DFT results

Calculations on orthorhombic La2Ni9Si (space group Cmmm) with DFT (r2SCAN) yield a stiffness coefficient c11 of 211 GPa, a stiffness coefficient c12 of 105 GPa, a stiffness coefficient c13 of 103 GPa, a stiffness coefficient c22 of 233 GPa, a stiffness coefficient c23 of 105 GPa and a stiffness coefficient c33 of 275 GPa. Calculations on C10H10N4 (space group P-1) with r²SCAN+rVV10 yield a stiffness coefficient c11 of 16.2 GPa, a stiffness coefficient c12 of 10.7 GPa, a stiffness coefficient c13 of 6.8 GPa, a stiffness coefficient c22 of 17.8 GPa, a stiffness coefficient c23 of 14.6 GPa and a stiffness coefficient c33 of 34.4 GPa. With DFT (r2SCAN), we obtain for orthorhombic LaPtZn2Al (space group Imm2) a stiffness coefficient c44 of 45.4 GPa, a stiffness coefficient c55 of 41.5 GPa and a stiffness coefficient c66 of 15.6 GPa. With DFT (r2SCAN), we obtain for LaMgCu (space group C2/m) a stiffness coefficient c44 of 30.0 GPa, a stiffness coefficient c55 of 14.5 GPa, a stiffness coefficient c66 of 29.4 GPa, a stiffness coefficient c15 of 4.3 GPa, a stiffness coefficient c25 of 0.1 GPa and a stiffness coefficient c35 of -8.1 GPa. Calculations on MgTi2O5 (space group Cmc21) with DFT (r2SCAN) yield a stiffness coefficient c11 of 321 GPa, a stiffness coefficient c12 of 141 GPa, a stiffness coefficient c13 of 134 GPa, a stiffness coefficient c22 of 266 GPa, a stiffness coefficient c23 of 83.6 GPa and a stiffness coefficient c33 of 300 GPa. With DFT (r2SCAN), we obtain for tetragonal LaMgPd6 (space group P4/mmm) a stiffness coefficient c11 of 158 GPa, a stiffness coefficient c12 of 109 GPa, a stiffness coefficient c13 of 112 GPa, a stiffness coefficient c33 of 158 GPa, a stiffness coefficient c44 of 52.7 GPa and a stiffness coefficient c66 of 46.4 GPa. With DFT (r2SCAN), we obtain for monoclinic Ca2BiScO6 (space group P21/c) a stiffness coefficient c11 of 237 GPa, a stiffness coefficient c12 of 107 GPa, a stiffness coefficient c13 of 84.2 GPa, a stiffness coefficient c22 of 276 GPa, a stiffness coefficient c23 of 84.5 GPa and a stiffness coefficient c33 of 252 GPa. With DFT (r2SCAN), we obtain for cubic Nb6InSi (space group Pm-3) a stiffness coefficient c11 of 286 GPa, a stiffness coefficient c12 of 116 GPa and a stiffness coefficient c44 of 44.5 GPa. With r²SCAN+rVV10, we obtain for triclinic C16H8Cl3Cu2N4S4Se4 (space group P-1) a stiffness coefficient c45 of 0.4 GPa, a stiffness coefficient c46 of -1.8 GPa and a stiffness coefficient c56 of 0.4 GPa. Calculations on orthorhombic Cu3SbSe3 (space group Pnma) with DFT (r2SCAN) yield a stiffness coefficient c11 of 96.0 GPa, a stiffness coefficient c12 of 48.1 GPa, a stiffness coefficient c13 of 39.9 GPa, a stiffness coefficient c22 of 99.3 GPa, a stiffness coefficient c23 of 46.5 GPa and a stiffness coefficient c33 of 69.2 GPa. Calculations on rhombohedral KTlPb2Cl6 (space group R3) with r²SCAN+rVV10 yield a stiffness coefficient c15 of -0.5 GPa. With r²SCAN+U, we obtain for Ca2CrTaO6 (space group P21/c) a stiffness coefficient c11 of 306 GPa, a stiffness coefficient c12 of 141 GPa, a stiffness coefficient c13 of 103 GPa, a stiffness coefficient c22 of 318 GPa, a stiffness coefficient c23 of 102 GPa and a stiffness coefficient c33 of 351 GPa. With DFT (r2SCAN), we obtain for orthorhombic ErPt2Si (space group Pnma) a stiffness coefficient c11 of 250 GPa, a stiffness coefficient c12 of 135 GPa, a stiffness coefficient c13 of 115 GPa, a stiffness coefficient c22 of 352 GPa, a stiffness coefficient c23 of 113 GPa and a stiffness coefficient c33 of 204 GPa. Calculations on triclinic ZnGa2Te2S2 (space group P1) with r²SCAN+rVV10 yield a stiffness coefficient c45 of -0.5 GPa, a stiffness coefficient c46 of 1.1 GPa and a stiffness coefficient c56 of 0.2 GPa. Calculations on Ni2P2Se3S3 (space group P1) with r²SCAN+rVV10 yield a stiffness coefficient c24 of 0.6 GPa, a stiffness coefficient c25 of 2.0 GPa, a stiffness coefficient c26 of -0.5 GPa, a stiffness coefficient c34 of -0.2 GPa, a stiffness coefficient c35 of -0.2 GPa and a stiffness coefficient c36 of -0.6 GPa. With DFT (r2SCAN), we obtain for monoclinic Ca2CrN3 (space group C2/c) a stiffness coefficient c46 of -7.1 GPa. Calculations on monoclinic Ba2SnF8 (space group C2/m) with DFT (r2SCAN) yield a stiffness coefficient c11 of 98.7 GPa, a stiffness coefficient c12 of 14.6 GPa, a stiffness coefficient c13 of 50.1 GPa, a stiffness coefficient c22 of 89.3 GPa, a stiffness coefficient c23 of 22.3 GPa and a stiffness coefficient c33 of 89.7 GPa. Calculations on SrLaPt8B2 (space group P6/mmm) with DFT (r2SCAN) yield a stiffness coefficient c11 of 281 GPa, a stiffness coefficient c12 of 134 GPa, a stiffness coefficient c13 of 128 GPa, a stiffness coefficient c33 of 326 GPa and a stiffness coefficient c44 of 53.4 GPa. Calculations on monoclinic Y5Ga2 (space group C2/c) with DFT (r2SCAN) yield a stiffness coefficient c44 of 36.6 GPa, a stiffness coefficient c55 of 43.2 GPa, a stiffness coefficient c66 of 23.2 GPa, a stiffness coefficient c15 of 2.4 GPa, a stiffness coefficient c25 of -1.4 GPa and a stiffness coefficient c35 of 4.2 GPa. Calculations on tetragonal AgInSnSe4 (space group I-4) with r²SCAN+rVV10 yield a stiffness coefficient c11 of 43.8 GPa, a stiffness coefficient c12 of 24.5 GPa, a stiffness coefficient c13 of 28.3 GPa, a stiffness coefficient c33 of 46.8 GPa, a stiffness coefficient c44 of 22.3 GPa and a stiffness coefficient c66 of 22.2 GPa. With DFT (r2SCAN), we obtain for CaMg4Zn (space group Pmma) a stiffness coefficient c44 of 34.1 GPa, a stiffness coefficient c55 of 21.8 GPa and a stiffness coefficient c66 of 45.3 GPa. With DFT (r2SCAN), we obtain for tetragonal Ti10VBi5 (space group I422) a stiffness coefficient c11 of 184 GPa, a stiffness coefficient c12 of 75.3 GPa, a stiffness coefficient c13 of 45.1 GPa, a stiffness coefficient c33 of 162 GPa, a stiffness coefficient c44 of 38.4 GPa and a stiffness coefficient c66 of 71.6 GPa. Calculations on monoclinic TiSn(PO4)2 (space group P21/m) with DFT (r2SCAN) yield a stiffness coefficient c46 of 1.8 GPa. Calculations on CaZnGaAl2 (space group I4mm) with DFT (r2SCAN) yield a stiffness coefficient c11 of 140 GPa, a stiffness coefficient c12 of 33.4 GPa, a stiffness coefficient c13 of 30.2 GPa, a stiffness coefficient c33 of 164 GPa, a stiffness coefficient c44 of 62.9 GPa and a stiffness coefficient c66 of 48.1 GPa.